Calculated properties

ZrPtSi2 (Pmn21), (100) surface, 12.3 Å film | PBE | surface energy: 1.1 J/m²